When HfZr3Si4 in Pmm2, no. 25 is calculated with PBEsol, the formation energy is -0.6 eV per atom.
When NaCl-type GdBi (-1.6% isotropic strain within the (111) plane) is calculated with PET-OMat-S (machine-learned potential), the E_strain is 2.936 meV/atom and the average in-plane stress (tensile positive) is -0.913 GPa.
When In5Ga3Se8 in P3m1, no. 156 (applied [0001]–[1-100] shear of +2.4%) is calculated with r2SCAN+D3(BJ), the E_strain is 0.443 meV/atom and the stress in shear is 0.220 GPa.
When Zr3Sn3N8 in R3, no. 146 is calculated with PET-OMAD-S (machine-learned potential), the lowest ω_opt(Γ) (< 0 if imaginary) is 62.92 cm-1.
When EuAg5In in Pnma, no. 62 is calculated with PBE+U, the net magnetization is 0.0 Bohr magnetons per atom.
When a sheet of Cr2PbGeI2 is calculated with PBEsol, the maximum spin magnetic moment on a single atom is 3.630 μ_B.
When Li2PbGeS4 in I-4, no. 82 (-2% isotropic strain within the (001) plane) is calculated with SevenNet-0 (machine-learned potential), the mean atomic volume is 24 Å³ per atom.
When a sheet of GeBi2Te4 (+3% biaxial strain in its plane) is calculated with PBE, the mean distance to the closest neighbouring atom is 3.071 Å, the out-of-plane distance between the outermost atoms is 11.04 Å, the smallest first-neighbour distance of tellurium is 2.902 Å and the maximum first-shell Te–neighbour separation r_max is 3.388 Å.